Simulation summary

At the r2SCAN-D4//ωB97X-D3(BJ) level, the gas-phase EI fragmentation GeF2(OH) + e⁻ → [GeF(OH)]⁺ + F + 2e⁻ (remark: not checked against measurements) shows a thermochemical threshold E_th(0 K) of 13.54 eV.
At the r2SCAN+rVV10 level, an unsupported (111) nanosheet comprising 5 cationic layers of c-ZrO2 (Fm-3m) (at +1.5% biaxial strain, bare, held to its symmetry) (remark: not checked against measurements; keeps its phase only while its symmetry is held; the k-mesh can miss a band edge) shows a mean IE of the two faces of 7.05 eV, an electron affinity E_vac − E_C (avg. of both sides) of 3.05 eV and a calculated band-gap energy (counting any surface states) of 4.0 eV.
At the HSE06 level, the O-site N dopant in amorphous InGaZnO (In/Ga/Zn = 2/2/1) (site: O, original coordination: 2 Ga (1.86, 1.92 Å) + 1 In (2.17 Å), Fermi level: CBM, reference states: ½N2 and ½O2) (remark: a learned potential made the glass; not checked against measurements, and a related check on crystals missed; one site in one model) shows a ΔE_f (charge +1) of 5.81 eV and a ΔE_f (charge -1) of 3.59 eV.
At the ωB97X-D3(BJ) level, the gas-phase ligand exchange NbCl5 + Si2H6 → NbHCl4 + SiH3SiH2Cl shows a reacting Nb-Cl bond length in reactant 1 of 2.30 Å, a Mayer bond order of the first reactant's reacting niobium–chlorine bond of 1.13, a Hirshfeld stockholder charge of the first reactant's niobium atom of 0.74 e, a length of the reacting Si–H bond in the second reactant of 1.49 Å, a second-reactant Mayer bond order for the Si–H bond that undergoes reaction of 0.95 and a Si Hirshfeld charge (reaction site, second reactant) of 0.2 e.
At the rev-vdW-DF2//r2SCAN+rVV10 level, a neutral Al atom on Ga's site in bare GaAs(110) surface (periodic surface cell, 1.35 nm²) (remark: r2SCAN+rVV10 missed its lab check) shows an energy change on moving the atom from the sixth layer to the top layer of 0.23 eV, a segregation energy from the sixth atomic layer to the second atomic layer, negative if favourable of -0.01 eV, an E_seg(6→3), negative = favourable of 0.01 eV and a segregation energy from layer 6 to layer 4, negative if favorable of 0.00 eV.
At the r2SCAN with half a core hole level, an O atom (neighbours Zn at 2.00 Å (which has 4 O), In at 2.03 Å (6 O), In at 2.09 Å (5 O); 3.78 Å from the defect) at an O vacancy (charge 0; the missing O was bonded to 3 In; nearest metals In at 1.9 Å, In at 2.1 Å, In at 2.4 Å, Ga at 3.3 Å and Ga at 3.6 Å) in reduced-density amorphous InGaZnO4 (ρ = 4.75 g cm⁻³) (broadening = 1 eV, energy calibrated to expt. ZnO peak) (remark: not checked against measurements; a learned potential made the glass) shows a cross section at the 1st of 3 maxima in the O K-edge NEXAFS spectrum of 0.82 Mb, a cross section at the 2nd of 3 maxima in the O K-edge NEXAFS of 1.14 Mb and an O K-edge XAS peak height (absolute cross section, 3rd of 3 peaks) of 0.42 Mb.
According to HISS, Pt on Si's site next to interstitial Na in diamond cubic Si (Fd-3m) (net spin 1 μB at charge +2 and 0 μB at charge +1) (remark: the spin is unsure; the pair isn't bound at some charges; such values missed their lab check) has a ΔE_rel at q = +2, initial geometry q = +1 of 0.17 eV, a Huang–Rhys factor on the q = +2 potential energy surface, starting from the q = +1 structure of 12, a 1D effective phonon energy ħΩ, charge +2, +2/+1 CCD of 14 meV, a ΔE_rel at q = +1, initial geometry q = +2 of 0.17 eV, a Huang–Rhys factor on the q = +1 potential energy surface, starting from the q = +2 structure of 9.5 and a 1D effective phonon energy ħΩ, charge +1, +2/+1 CCD of 18 meV.
According to HSE06, a W interstitial in ordered Hf0.5Zr0.5O2 (#2) (chemically ordered alloy) (remark: a lower state may be missing; a further charge may be stable; this method missed its lab check) has a maximum stable charge state, q_max of 6 e and a lowest value of q among the stable charge states of 0.00 e.
According to PBEsol, wurtzite-structure AlN with 8.33% of its cation sites occupied by Gd ((0001) film, -2% biaxial strain, Al44Gd4N48 SQS cell, homogeneous polarization switching via the h-BN-like structure) (remark: not checked against measurements) has an energy barrier for polarization reversal of 541.1 meV per formula unit and a ΔE between final and initial polarization states, E_final − E_initial, with dopants kept on their original sites of 0.7 meV per formula unit.
At the r2SCAN level, a suspended (100)-oriented film, 1.07 nm in thickness, of copper (#225) (slab of 6 atomic layers, ordered H adlayer (7.8 atoms/nm²) on the top surface, 300 K, transport along [001]) (remark: not checked against measurements) shows a G_ball/W (ΔE_F = -0.2 eV) of 8.49 G₀/nm, a G_ball/W (ΔE_F = -0.1 eV) of 9.11 G₀/nm, a G_ball/W (ΔE_F = +0.1 eV) of 10.6 G₀/nm and a G_ball/W (ΔE_F = +0.2 eV) of 10.5 G₀/nm.
At the PBE0-D3(BJ)/SMD//B3LYP-D4 level, the breaking of the Ge-Si bond in a cluster model of SiGe, Ge(SiH3)(OH)2-SiH3, on reaction with HF in the aqueous phase (associative pathway, 3 additional explicit waters, etchant concentration 1 mol/L) (remark: this method missed its lab check; the change with temperature is unreliable; ωB97M-V's barriers for Ge and SiGe are far above those from measured etch rates) shows a common logarithm of the transition-state theory (TST) rate per bond per second in 1 molar etchant at 80 °C of -10.2.
At the ωB97M-V/SMD//B3LYP-D4 with 12 explicit outer waters plus a DLPNO-CCSD(T) correction found without them level, [Hf(OH)6]²⁻ + HF ⇌ [HfF(OH)5]²⁻ + H2O in water (remark: not checked against measurements, and ωB97M-V/SMD's mean absolute error on binding constants is 1.8 log units; a structure keeps a stray imaginary mode) shows a log K at 25 °C of 9.9.